Simulation summary

compound & theory & new Ru–H bond length in the first product [angstrom] & Ru–H Mayer bond order in the first product (new bond) & Hirshfeld partial charge on the Ru atom of the first product [e] & H-F distance (new bond, second product) [angstrom] & H–F Mayer bond order in the second product (new bond) \\
\hline
reaction of RuH₃F₂ with H₂ to form RuH₄F and HF in the gas phase & ωB97X-D3(BJ) & 1.55 & 0.90 & 0.44 & 0.93 & 0.97 \\